monoclinic YBi2SbS6 (Cm) by optB86b-vdW -> computed smallest direct gap 1.140 eV
As2Se3, I substituting for Se (site 1 of 3) in a sheet, 5.56% I by PBEsol (remark: doubtful) -> work function 4.38 eV